Computed values

r2SCAN+rVV10 run on NaLi2PuCl8 (space group P-1) finished: saturation magnetization = 0.12 T